First-principles data

Q: What does PBEsol ΔSCF on r²SCAN+rVV10 geometries give for an N atom (in C6H16NSi; bonded to 2 C and Si, and to Ga of the surface) of reacted SiH3(NiPr2) (split into C6H16NSi (on Ga and N) and H (on Ga)) on clean GaN(10-10) surface (adsorbed at a surface density of 1.01 × 10¹⁴ per cm²) (remark: not checked against measurements; other products may be lower)?
A: The ΔE_B(N 1s) relative to gaseous SiH3(NiPr2) (reference N bound to 2 C and Si) is 0.72 eV.

Task: estimate the HSE06 ΔSCF on r²SCAN+rVV10 geometries result for an N atom (in C6H14NSi; bonded to 2 C and Si) of reacted SiH3(NiPr2) (split into C6H14NSi (on N and Si), H (on Si) and 2 × H (on N)) on bare (0001) β-Si3N4 (adsorbed at a surface density of 0.67 × 10¹⁴ per cm²) (remark: not checked against measurements; the surface is metastable, as it has a lower form; other products may be lower).
Answer: ΔE_B(N 1s) relative to gaseous SiH3(NiPr2) (reference N bound to 2 C and Si) -0.21 eV

Task: estimate the RPBE ΔSCF on r²SCAN+rVV10 geometries result for an N atom (bonded to C and Ta, and to Mo of the surface) of intact adsorbed Ta(NtBu)(NEt2)3 on pristine molybdenum (110) substrate (adsorbed at a surface density of 0.65 × 10¹⁴ per cm²) (remark: not checked against measurements).
Answer: core-level N 1s binding-energy shift (relative to N bonded to C and Ta in gaseous Ta(NtBu)(NEt2)3, after adding the adsorbate-free surface's work function) -0.08 eV

Task: estimate the r²SCAN ΔSCF on HSE06 geometries result for an N atom (bonded to 2 Al at 1.80 Å and 1 Ga at 1.85 Å; 0.0 Å from the defect's centre; 1.1 Å into the Al0.25Ga0.75N from the interface at the N face (000-1) of Al0.25Ga0.75N) at an N dangling bond (backed by two Al and one Ga) (charge -1; 1.1 Å into the Al0.25Ga0.75N from the interface at the N face (000-1) of Al0.25Ga0.75N) in a stack of SiO2 on the polar planes of Al0.25Ga0.75N (remark: atoms' shifts narrowly missed their lab check; one small model of the interface).
Answer: N 1s CLS vs. the mean BE in the defect-free Al0.25Ga0.75N interior -2.00 eV

Q: What does r²SCAN ΔSCF on r²SCAN+rVV10 geometries give for an N atom (in C6H18HfN3; bonded to 2 C and Hf, and to Ti of the surface; one of 2 alike) of reacted Hf(NMe2)4 (split into C6H18HfN3 (on O and Ti) and C2H6N (on Ti)) on bare rutile TiO2(110) (coverage 0.87 per nm²) (remark: not checked against measurements; other products may be lower)?
A: The N 1s BE shift from N attached to 2 C and one Hf in TDMAHf vapor is 0.95 eV, the N 1s core-level shift in the initial-state approximation, referenced to N bonded to 2 C and Hf in gas-phase Hf[N(CH3)2]4 is 2.43 eV and the part of the N 1s core-level shift arising from screening of the core hole, referenced to N bonded to 2 C and Hf in tetrakis(dimethylamino)hafnium vapor is -1.48 eV.

Task: estimate the PBEsol ΔSCF on r²SCAN geometries result for the (P_Si–N_O) defect complex in zircon (ZrSiO4) (charge 0, atom: N with 1 P at 1.56 Å and 2 Zr at 2.12 to 2.23 Å, part of the defect) (remark: such values missed their lab check).
Answer: ΔE_B(N 1s) relative to N_O (q = -1) 1.12 eV

Task: estimate the PBEsol ΔSCF on r²SCAN+rVV10 geometries result for an N atom (in C9H17N2Zr; bonded to 2 C and Zr; one of 2 alike) of reacted ZrCp(NMe2)3 (split into C9H17FN2Zr (with F from the slab, on F) and C2H6N (on Si)) on (2×1)-reconstructed Si(100) surface with each dimer atom capped by one F (adsorbed at a surface density of 0.85 × 10¹⁴ per cm²) (remark: not checked against measurements; other products may be lower).
Answer: N 1s core-level shift (CLS) vs. gas-phase CpZr(NMe2)3 N bonded to 2 C and Zr, mean of 3 alike atoms 0.37 eV

Q: What does r²SCAN ΔSCF on HSE06 geometries give for an N atom (bonded to 1 H at 1.01 Å and 2 Si at 1.69 to 1.73 Å; 3.2 Å from the defect's centre; 5.0 Å into the amorphous Si3N4 from the other interface) at an N vacancy (charge 0; spin moment 1 μB; 4.2 Å into the amorphous Si3N4 from the interface) in a stack of Si3N4/Si(111) interface (remark: atoms' shifts narrowly missed their lab check; one small model of the interface; the mean of any spin-split line; atoms move off their sites)?
A: The ΔBE(N 1s) vs. the interior mean of defect-free amorphous Si3N4 is 0.07 eV.

Task: estimate the RPBE ΔSCF on r²SCAN+rVV10 geometries result for an N atom (in NH2; bonded to 2 H, and to 2 Pt of the surface) of the adsorbed product of the step NH3 → NH2* + H* (NH3 dissociates at a bond to H) on pristine platinum (111) substrate (adsorbed at a surface density of 0.94 × 10¹⁴ per cm²) (remark: not checked against measurements; the program warned about the relaxation's electronic state; the product may have lower forms).
Answer: work-function-corrected N 1s binding energy shift vs. N with 3 bonded H neighbours in NH3 vapour (Φ of the adsorbate-free surface added) -1.59 eV

Task: estimate the r²SCAN ΔSCF on HSE06 geometries result for an N atom (bonded to 1 O at 1.49 Å and 2 Ga at 1.94 to 1.95 Å; bonded to the added O; 1.0 Å into the GaN from the interface at the Ga face (0001) of GaN) at a Ga dangling bond (backed by three N) with added O (charge +1; 0.3 Å into the GaN from the interface at the Ga face (0001) of GaN) in a stack of SiO2 on the polar planes of GaN (remark: atoms' shifts narrowly missed their lab check; one small model of the interface).
Answer: defect-induced shift in the N 1s binding energy of the same atom 1.92 eV

Q: What does PBEsol ΔSCF on r²SCAN+rVV10 geometries give for an N atom (in C4H12HfN2; bonded to 2 C and Hf, and to Zr of the surface; one of 2 alike) of the adsorbed product of the step Hf(NMe2)3* → Hf(NMe2)2* + NMe2* (earlier: Hf(NMe2)4 dissociates at its bond to NMe2) on clean monoclinic ZrO2(-111) slab (adsorbed at a surface density of 0.75 × 10¹⁴ per cm²) (remark: not checked against measurements; the product may have lower forms)?
A: The N 1s BE shift from N attached to 2 C and one Hf in TDMAHf vapor is 0.40 eV.

Q: What does HSE06 ΔSCF on r²SCAN+rVV10 geometries give for an N atom (bonded to 2 C and Si) of intact adsorbed SiMe2(NMe2)2 on clean Cu2O(111) surface (adsorbed at a surface density of 0.81 × 10¹⁴ per cm²) (remark: not checked against measurements; another termination may be more stable; the surface is metastable, as it has a lower form)?
A: The N 1s binding energy shift relative to N bonded to 2 C and one Si in gas-phase SiMe2(NMe2)2 is 0.39 eV.

Q: What does PBEsol ΔSCF on r²SCAN geometries give for an N atom (bonded to 5 Ti at 1.95 to 2.42 Å; 2.9 Å from the defect's centre; 0.3 Å into the electrode from the electrode's outer plane) at O on N's site (0.3 Å into the electrode from the electrode's outer plane) in a stack of monoclinic HfO2(010) between TiN(001) electrodes with 7.5 more O per nm² (remark: atoms' shifts narrowly missed their lab check; one small model of the interface)?
A: The defect-induced shift in the N 1s binding energy of the same atom is 0.22 eV, the initial-state component of the N 1s CLS vs. the same atom in the defect-free cell is 0.22 eV and the screening part of the defect-induced N 1s core-level shift (same atom, with vs. without the defect) is 0.00 eV.

Q: What does HSE06 ΔSCF give for an N atom (bonded to 4 Ga at 1.94 to 1.96 Å; 3.2 Å from the defect's centre; 6.1 Å into the GaN from the interface at the N face (000-1) of GaN) at an N vacancy (charge 0; spin moment 1 μB; 6.2 Å into the GaN from the interface at the N face (000-1) of GaN) in a stack of fully strained Al0.25Ga0.75N on (0001) GaN (remark: atoms' shifts narrowly missed their lab check; one small model of the interface; the alloy is an ordered stand-in; the mean of any spin-split line)?
A: The defect-induced shift in the N 1s binding energy of the same atom is -0.14 eV.

Task: estimate the HSE06 ΔSCF on r²SCAN+rVV10 geometries result for an N atom (in C6H18N3Zr; bonded to 2 C and Zr) of the adsorbed product of the step Zr(NMe2)4 → Zr(NMe2)3* + NMe2* on bare wurtzite ZnO(10-10) (coverage 0.75 per nm²) (remark: not checked against measurements; the product may have lower forms).
Answer: N 1s BE shift vs. N bonded to 2 C and Zr in TDMAZ vapor 0.42 eV

Task: estimate the PBEsol ΔSCF on r²SCAN+rVV10 geometries result for an N atom (in C8H22N2Si; bonded to H, C and Si) of reacted SiH2(NHtBu)2 (turned into C8H23N2Si (with H from the slab, on Ru)) on Ru(0001)-(1×1)-H with H in all fcc hollows (adsorbed at a surface density of 0.63 × 10¹⁴ per cm²) (remark: not checked against measurements; other products may be lower).
Answer: core-level N 1s binding-energy shift (relative to N bonded to H, C and Si in gaseous SiH2(NHtBu)2, after adding the adsorbate-free surface's work function) -0.07 eV